Calculated properties

r2SCAN predicts that Y3RuAu2 (P4/mmm) has a d_NN(Y–Ru) of 2.97 Å and a d_NN(Y–Au) of 3.09 Å.
HSE06 gives silver(II) pyrosulfate (P-1) a calculated band gap of 1.98 eV.
r2SCAN gives Ti6RhSb2 (P-62m) a shear modulus of 66.4 GPa, an elastic modulus of 171 GPa, a Poisson ratio (ν) of 0.29, a volumetric mass density of 6.54 g/cc, an incompressibility K of 132 GPa and a universal elastic anisotropy (A_U) of 0.17.
r2SCAN gives PdCm4O7 (P-1) a distance to the convex hull of 3 meV/atom, an energy of cohesion of 6.29 eV per atom, a volumetric mass density of 11.37 g/cc, a M_tot of 0.00 μB per formula unit and a ΔH_f (incl. SOC) of -3.011 eV per atom.
r2SCAN gives Sr2LaNbO6 (C2/m) an effective mass of electrons of 1.10 m0.
r2SCAN+rVV10 predicts that Ag4GeTe4 (Cmcm) has a DOS-weighted average of E − E_F over occupied Te 5s states of -11.64 eV, a number of electrons in occupied 5p states per Te atom of 4.5 and a DOS-weighted average of E − E_F over occupied Te 5p states of -3.05 eV.
r2SCAN predicts that Mg3Al4 (R-3m) has an E_form of 0.08 eV per atom.
r2SCAN gives InGa4Sn2 (C2/c) a distance between nearest gallium atoms of 2.50 Å, a d_NN(Ga–Sn) of 2.72 Å and a d_NN(In–Ga) of 2.76 Å.
Experiment gives KMnO4 (Pnma) a refractive index of 1.59 (orthorhombic, H0_2, at 589 nm). r2SCAN shifted to the HSE06 gap gives KMnO4 (Pnma) a static index of refraction (electronic only) of 2.06, an ε_∞ of 4.23, a n at 589 nm of 2.20, a birefringence in the long-wavelength limit of 0.008, a refractive-index anisotropy at 589 nm of 0.010 and a V_d of 8.5.
r2SCAN predicts that BaRhZn2 (R-3m) has an optical dielectric constant (real part, 633 nm) of -6.1 and an absorptive part ε_2 of the complex permittivity for 633 nm light of 14.
r2SCAN gives CuAg2In4 (C2/m) a second-order elastic constant C46 of 0.0 GPa.
r2SCAN gives YZr2Cu6 (P6/mmm) a L* of 83, an a* of 6, a b* value of 13 and a metric chroma C*_ab of 14.
When HI3O8 (P21/c) is measured, the formation enthalpy is -92.2 kcal/mol (298 K). r2SCAN+rVV10 predicts that HI3O8 (P21/c) has a distance to the convex hull of 0.0 meV/atom, an energy of cohesion of 2.85 eV per atom, a volumetric mass density of 5.29 g/cc and a ΔH_f (incl. SOC) of -0.381 eV per atom.
r2SCAN+U+rVV10 gives FePCl8 (Pbcm) an effective mass of electrons of 34.00 m0.
r2SCAN+rVV10 predicts that K6Na3GaP4 (P63/mmc) has an effective hole mass along the crystallographic c axis of 0.42 m0.
r2SCAN gives Mn2Pt9As (P4/mmm) a number of electrons in occupied 3d states per Mn atom of 5.5, a DOS-weighted average of E − E_F over occupied Mn 3d states of -2.90 eV, a number of electrons in occupied 5d states per Pt atom of 9.0, a DOS-weighted average of E − E_F over occupied Pt 5d states of -3.48 eV, a number of electrons in occupied 4s states per As atom of 1.8 and a DOS-weighted average of E − E_F over occupied As 4s states of -11.43 eV.
r2SCAN gives BaLu2S4 (Pnma) a number of electrons in occupied 5p states per Ba atom of 6.0, a centre of gravity of the occupied Ba 5p states with respect to the top of the valence band of -12.05 eV, a number of electrons in occupied 5d states per Lu atom of 1.8, a number of electrons in occupied 4f states per Lu atom of 14, a centre of gravity of the occupied Lu 4f states with respect to the top of the valence band of -3.82 eV and a number of electrons in occupied 3p states per S atom of 4.9.
r2SCAN gives HfZr5Ru4 (P4/mmm) a Fermi-level DOS including spin-orbit effects of 0.44 per eV per atom and a cohesive energy with SOC of 6.40 eV per atom.
r2SCAN gives Mg4CuGa (C2/c) a DOS(E_F) of 0.35 per eV per atom.
HSE06 gives C21H24O8S2 (P1) a calculated minimum vertical gap between the valence and conduction bands of 4.81 eV and a calculated E_g^SOC of 4.78 eV.
r2SCAN predicts that CaGeF6 (P312) has a slope of E_g versus pressure of 69.9 meV/GPa, a calculated ∂E_g/∂(ln V) of -3.08 eV, a calculated slope of the minimum direct gap vs. ln(V/V_0) of -3.18 eV and an incompressibility K of 44.0 GPa.
r2SCAN+rVV10 gives Na2LiTl3I6 (C2/m) a calculated band gap of 2.66 eV.
r2SCAN+U gives Pr4V5Si4O22 (P-1) an electron effective mass m_n* (density of states) of 2.2 m0, a conduction band effective density of states N_c at 300 K of 8.3e+19 cm^-3, a ΔE to next CB (same spin) of 0.21 eV, an energy distance to the bottom of the conduction band of opposite spin of 0.75 eV, a hole eff. mass of 2.7 m0 and a m_h* (DOS) of 4.3 m0.
r2SCAN predicts that Lu2OsB6 (Pbam) has a number of electrons in occupied 2p states per B atom of 2.5 and a DOS-weighted average of E − E_F over occupied B 2p states of -4.98 eV.